DFT results

Task: estimate the DFT (PBEsol) result for C$_4$TaTi$_2$W (R3m) (remark: without LO-TO splitting).
Answer: highest zone-center phonon 711 cm⁻¹